## NdAlH6 in R-3m, (11-20) surface, 15.7 Å film
PET-OMat-S (machine-learned potential) results
specific surface energy: 0.40 J/m2

## In2BaS2Se2 in #66, point defect P_S, sublattice concentration 1/8
HSE03 results
remark: doubtful
theoretical largest energy gap near the Fermi level: 1.333 eV

## Ba2SiSe4 in #11
MACE-MPA-0 (machine-learned potential) results
average volume per atom: 31.8 Å^3/atom

## Ni2PtF8, (001) film, about 8 Å thick (on the ordered crystal's own axes), with H for the outermost F
r2SCAN results
electron affinity (EA): 4.33 eV

## CdZnSSe in Pm
r2SCAN results
length of lattice vector a: 6.627 Å
length of lattice vector b: 4.052 Å
unit-cell edge length c: 7.136 Å
mass per unit volume: 5.006 g cm⁻³
mean nearest-neighbour (NN) spacing: 2.420 Å
angle β between the conventional lattice vectors a and c: 90.02 degrees

## CoLaSr(0 0 1) surface in #63, 5.9-Å-thick slab
r2SCAN+SOC results
WF: 2.43 eV

## AlB2-type TaB2 in P6/mmm, O substituting for B, 1 in 16
MS2 results
remark: doubtful: it includes the strain energy of another functional's geometry
substitution energy E_sub: 0.85 eV

## Zn5Hg2Se2Te5 in #1, point defect Te_Se× (next to 4 Zn), 28-atom host supercell
HSE06 results
theoretical largest energy gap near the Fermi level: 1.258 eV
theoretical electronic gap between occupied and empty levels: 1.258 eV

## CdFrP(1 0 0) surface in #129, 9.0-Å-thick slab
PBEsol results
theoretical direct band gap: 0.369 eV

## Sr3Bi2 in P-3m1, (11-20) surface, 14.1 Å film
HSE06 results
specific surface energy: 0.51 J/m2

## Cu3GeO4 in #31
r2SCAN results
formation energy: -0.95 eV/atom

## ScBa2O4(0 0 1) surface in #139, 19.8-Å-thick slab
AM05 results
density of electronic states g(E) within roughly 0.2 eV on either side of the Fermi level: 1.203 states/eV per atom

## InTlNa2S4 in #10
DD-r2SCANH results
theoretical largest energy gap near the Fermi level: 1.832 eV
theoretical electronic gap between occupied and empty levels: 1.832 eV

## Ga3NAsSb in #44
SevenNet-0 (machine-learned potential) results
bulk modulus K: 52 GPa

## PdSn5 in Fmmm, Bi substituting for Sn (site 1 of 3), 1 in 20
HSE06 results
substitution energy E_sub: -0.06 eV

## SnAuSbTe3(0 1 0) surface in #11, 4.3-Å-thick slab
HISS results
electron affinity (EA): 3.96 eV